DFT results

With DFT (r2SCAN), we obtain for intermetallic NbRu4Al3 (space group I41/amd) a volume of 13.9 Å³/atom.
With HSE06@PBE, we obtain for ordered Sn0.25Si0.75O2 (space group Immm) (-2.25% uniaxial strain along [100], other dimensions held) a theoretical band gap of 6.14 eV.
With DFT (r2SCAN), we obtain for ordered In0.2Ga0.8N (space group Cm) (at 6 GPa) a lattice constant a of 10.69 Å, a lattice constant b of 3.213 Å, a lattice constant c of 7.905 Å, a density of 6.516 g/cm³, a mean distance to the nearest neighbour of 1.947 Å and a shortest distance from Ga to its first shell of neighbours of 1.912 Å.
With MS1, we obtain for intermetallic CoNi2Cu2Al5 (space group P4mm) a volume of 12.1 Å³/atom.